optB86b-vdW on r²SCAN geometries predicts that Co migration by the vacancy mechanism in HfC (space group Fm-3m) (on C's site, paired with a vacancy of C) (remark: not checked against measurements) has a binding energy of the solute–vacancy pair (positive values mean binding) of 0.10 eV.
optB86b-vdW on r²SCAN geometries predicts that Os diffusion by exchange with a vacancy in HfN (space group Fm-3m) (substitutional on the N site, paired with V_N) (remark: not checked against measurements) has a binding energy of the solute–vacancy pair (positive values mean binding) of 0.05 eV.
PBEsol on r²SCAN geometries predicts that Re diffusion by exchange with a vacancy in Al₃Sc (space group Pm-3m) (substitutional on the Al site, paired with V_Al) (remark: not checked against measurements) has a binding energy of the solute–vacancy pair (positive values mean binding) of 0.12 eV.
RPBE on r²SCAN geometries predicts that Ga diffusion by exchange with a vacancy in IrO₂ (space group P4₂/mnm) (substitutional on the Ir site, paired with V_Ir) (remark: not checked against measurements) has a binding energy of the solute–vacancy pair (positive values mean binding) of 0.00 eV.
PBEsol on r²SCAN geometries predicts that Pd diffusion by exchange with a vacancy in TiSi₂ (space group Cmcm) (replacing silicon, paired with a silicon vacancy, with a < c < b) (remark: not checked against measurements) has a binding energy of the solute–vacancy pair (positive values mean binding) of -0.21 eV.
DFT-r2SCAN gives Rh diffusion by exchange with a vacancy in TiAlN₂ (space group I4₁/amd) (ordered alloy, substitutional on the N site, paired with a N vacancy) (remark: not checked against measurements) a binding energy of the solute–vacancy pair (positive values mean binding) of 1.15 eV.
RPBE on r²SCAN geometries gives Cr diffusion by exchange with a vacancy in Pd₂Si (space group P-62m) (substitutional on the Pd site, paired with V_Pd) (remark: not checked against measurements) a binding energy of the solute–vacancy pair (positive values mean binding) of 0.01 eV.
PBEsol on r²SCAN geometries gives Sb migration by the vacancy mechanism in Mo3Si (space group Pm-3n) (on Mo's site, paired with a vacancy of Mo) (remark: not checked against measurements) a binding energy of the solute–vacancy pair (positive values mean binding) of 1.61 eV.
optB86b-vdW on r²SCAN geometries gives Ir diffusion by exchange with a vacancy in ZrSi₂ (space group Cmcm) (replacing Zr, paired with a vacancy on the Zr sublattice, axis lengths c < a < b) (remark: not checked against measurements) a binding energy of the solute–vacancy pair (positive values mean binding) of 0.09 eV.
optB86b-vdW on r²SCAN geometries predicts that Sn migration by the vacancy mechanism in Ni2Al3 (space group P-3m1) (starting from Sn on Ni's site and a vacancy of Ni, whose lowest pair has Sn moved to Al's site) (remark: not checked against measurements; the host rearranges differently round the pair and the lone vacancy) has a binding energy of the solute–vacancy pair (positive values mean binding) of 1.20 eV.
optB86b-vdW on r²SCAN geometries gives Os diffusion by exchange with a vacancy in MoC (space group P-6m2) (substitutional on the Mo site, paired with V_Mo) (remark: not checked against measurements) a binding energy of the solute–vacancy pair (positive values mean binding) of 0.29 eV.
DFT-r2SCAN gives Mo diffusion by exchange with a vacancy in RuSi (space group Pm-3m) (substitutional on the Si site, paired with V_Si) (remark: not checked against measurements) a binding energy of the solute–vacancy pair (positive values mean binding) of 0.18 eV.